First-principles data

MgMnIn₄Se₈ (R3m, #160) / SCAN+rVV10 / average DOS within approximately ±0.4 eV of the Fermi level 0.102 states/eV per atom / spin polarization near the Fermi level 88.04 % / largest atomic spin magnetic moment 4.342 μB
YRh₄Ge₂ (P4₂/mnm, #136) / DFT-HSE06 / average DOS within approximately ±0.4 eV of the Fermi level 0.447 states/eV per atom
Sr₂Ir₂GaSi (P4mm, #99), neutral missing iridium atom, 24-atom supercell / DFT (LDA) / average DOS within approximately ±0.4 eV of the Fermi level 0.490 states/eV per atom
ScHfRhZn (F4̄3m, #216), substitutional nickel impurity at the rhodium site, sublattice concentration 1/8 / DFT-HSE06 / average DOS within approximately ±0.4 eV of the Fermi level 0.436 states/eV per atom